DFT results

cubic diamond (C), defect pair of Al at a substitutional site and Al at a substitutional site, charge +1, spin 1/2, about Cs symmetry, nucleus: C with 3 C at 1.50 to 1.53 Å and 1 Al at 1.86 Å, 2.8 Å from the atom with the most spin, mean of 2 alike by PBEsol on HSE06 geometries => ¹³C isotropic hyperfine parameter a_iso 10.8 MHz, b(¹³C) (where A∥ = a + 2b) 7.57 MHz, spin density integrated over the atom's Voronoi cell 0.062 electrons
3C-SiC (F-43m), B on C's site next to B on Si's site, 3C polytype, charge -1, spin 1/2, about C3v symmetry, nucleus: C with 1 B at 1.70 Å and 3 Si at 1.89 to 1.90 Å, 2.93 Å from the atom with the most spin, mean of 3 alike by r²SCAN on HSE06 geometries (remark: in a test radical the isotropic part was over 25% off the all-electron value) => ¹³C isotropic hyperfine parameter a_iso 18.9 MHz, b(¹³C) (where A∥ = a + 2b) 4.91 MHz
h-BN, defect pair of C substituting for B and a N antisite on the B site, at the measured lattice, charge 0, spin 1/2, about C1 symmetry, nucleus: C with 3 N at 1.28 to 1.42 Å, part of the defect, 2.89 Å from the atom with the most spin by DD-PBE0 on HSE06 geometries => ¹³C isotropic hyperfine parameter a_iso 4.44 MHz, b(¹³C) (where A∥ = a + 2b) 3.57 MHz, spin density integrated over the atom's Voronoi cell 0.032 electrons
baddeleyite (ZrO2), defect pair of C substituting for O and Sr substituting for Zr, charge -1, spin 1/2, on the O site with 3 Zr at a mean 2.09 Å, about C1 symmetry, nucleus: C with 1 O at 1.44 Å and 2 Zr at 2.16 to 2.27 Å, part of the defect and with the most spin by PBEsol on HSE06 geometries => ¹³C isotropic hyperfine parameter a_iso 52.7 MHz, b(¹³C) (where A∥ = a + 2b) 54.8 MHz, spin density integrated over the atom's Voronoi cell 0.629 electrons